{"compound": "CrPt2", "space_group": "Cmmm", "method": "r²SCAN", "B_0 [GPa]": 220}
{"compound": "Sc7Hf16VN16", "space_group": "Fmmm", "method": "r²SCAN", "B_0 [GPa]": 179}
{"compound": "UPtGa5", "space_group": "P4/mmm", "method": "r²SCAN", "B_0 [GPa]": 105}
{"compound": "CaTi11B24", "space_group": "R-3m", "method": "r²SCAN", "B_0 [GPa]": 246}
{"compound": "Sr8Y3Cu8FeNb4O32", "space_group": "Imm2", "method": "r2SCAN+U", "B_0 [GPa]": 135}
{"compound": "ScGaO3", "space_group": "P6_3cm", "method": "r2SCAN+rVV10", "B_0 [GPa]": 202}
{"compound": "CaGdAl4", "space_group": "F-43m", "method": "r²SCAN", "B_0 [GPa]": 71}
{"compound": "Ni7MoO16", "space_group": "P-1", "method": "r2SCAN+U+rVV10", "B_0 [GPa]": 77}
{"compound": "Nd5Ga3", "space_group": "I4/mcm", "method": "r²SCAN", "B_0 [GPa]": 48}
{"compound": "Sc4MgRh", "space_group": "F-43m", "method": "r²SCAN", "B_0 [GPa]": 69}
{"compound": "SrIn2O4", "space_group": "Fd-3m", "method": "r²SCAN", "B_0 [GPa]": 129}
{"compound": "Sc2NiIn2Sn4", "space_group": "Cmmm", "method": "r2SCAN+rVV10", "B_0 [GPa]": 77}
{"compound": "GePN3", "space_group": "P21", "method": "r²SCAN", "B_0 [GPa]": 121}
{"compound": "Ca10Pb3Bi3", "space_group": "P-62m", "method": "r2SCAN+rVV10", "B_0 [GPa]": 35}
{"compound": "Ca4MnF10", "space_group": "R-3m", "method": "r2SCAN+U", "B_0 [GPa]": 93}
{"compound": "BiSb24As7S48", "space_group": "Cm", "method": "r2SCAN+D4", "B_0 [GPa]": 24}
{"compound": "TiNb2Mo", "space_group": "Immm", "method": "r²SCAN", "B_0 [GPa]": 173}
{"compound": "TaNi2Al5", "space_group": "I4/mmm", "method": "r²SCAN", "B_0 [GPa]": 154}
{"compound": "Sc4PdTe", "space_group": "P2_1/m", "method": "r²SCAN", "B_0 [GPa]": 80}
{"compound": "MoBe4", "space_group": "I4/mmm", "method": "r²SCAN", "B_0 [GPa]": 171}
{"compound": "K4Be3O5", "space_group": "C2/c", "method": "r²SCAN", "B_0 [GPa]": 52}
{"compound": "In3GaSb4", "space_group": "P-43m", "method": "r2SCAN+rVV10", "B_0 [GPa]": 48}
{"compound": "Li2BeSiO4", "space_group": "Pc", "method": "r2SCAN+rVV10", "B_0 [GPa]": 119}
{"compound": "Pb6O(BO3)3Br", "space_group": "Pbcm", "method": "r2SCAN+rVV10", "B_0 [GPa]": 38}
{"compound": "CsTbCdTe3", "space_group": "Cmcm", "method": "r2SCAN+rVV10", "B_0 [GPa]": 22}
{"compound": "Mn2Pd3", "space_group": "I4/mmm", "method": "r²SCAN", "B_0 [GPa]": 147}
{"compound": "HfZr2N4", "space_group": "Pnma", "method": "r²SCAN", "B_0 [GPa]": 223}
{"compound": "TlSc3N2", "space_group": "P6_3/mmc", "method": "r2SCAN+rVV10", "B_0 [GPa]": 134}
{"compound": "RuPt8", "space_group": "I4/mmm", "method": "r²SCAN", "B_0 [GPa]": 258}
{"compound": "Li4Pd3Ga", "space_group": "R-3m", "method": "r²SCAN", "B_0 [GPa]": 82}
{"compound": "Y2CoGa8", "space_group": "P4/mmm", "method": "r²SCAN", "B_0 [GPa]": 86}
{"compound": "Ba6La2Al4O15", "space_group": "Cc", "method": "r²SCAN", "B_0 [GPa]": 94}